First-principles data

r²SCAN predicts that Ti₂Nb₇MoTe₁₂S₄ [P6̄m2] (remark: the magnetic order is undecided) has a site magnetic moment (max.) of 0.90 μB, a saturation magnetic polarisation Js of 0.05 T, an abs((N_↑ − N_↓)/(N_↑ + N_↓)) at EF of 46 % and a min(E_non-FM) − EFM of 0.0 meV per magnetic atom.
optB88-vdW gives CoNb₄SiTe₄ [Ibam] a theoretical density of 6.90 g/cc, an energy relative to competing phases of 78 meV/atom and a density of states at the Fermi energy of 0.26 per eV per atom.
r²SCAN gives PrCoCH [P42/mmc] (remark: not an altermagnet) a current spin polarization along the optimal direction of 0.00 %, a maximum altermagnetic splitting ΔE_max of 0.00 eV and an average AM spin splitting of 0.000 eV.
r²SCAN predicts that the (02-21) surface of V3Mn3RuGa [R-3m] has an E_surf of 2.09 J m⁻².
r²SCAN+DMFT at 600 K with a fixed double counting predicts that Ca₃Co₁₃C₂ [P6/mmm] (double counting: fixed, bands: r2scan, kelvin: 600) has a spectral weight on magnetic ions normalised to the total at the poorer edge of the DMFT energy gap, assigned 0 if there is no gap or a broad band sets it of 0.00 % and a mean persistent Co moment (DMFT) of 0.53 μB.
r²SCAN gives Ni2O3 [R-3c] a net spin moment of 0.40 μB/atom.
r²SCAN predicts that Zn3(PO4)2 [P21/c] has a K0 of 101 GPa.
r²SCANh predicts that Hg₃(BH₄)₂Te₂ [C2] has a net spin moment of 0.00 μB/atom.
r²SCAN+rVV10 predicts that SiTeO₅ [P2₁2₁2₁] has a net spin moment of 0.00 μB/atom.
r²SCAN+rVV10 predicts that HfTa₂O₇ [C2/c] has a net spin moment of 0.00 μB/atom.
r²SCAN+U+rVV10 gives NaMn3O6 [Cmcm] a volume per atom of 12.2 Å3/atom.
r²SCAN+rVV10 predicts that MgGa2TiO6 [P-1] has a theoretical density of 4.73 g/cc, an energy relative to competing phases of 35 meV/atom and a cohesive energy of 5.68 eV atom⁻¹.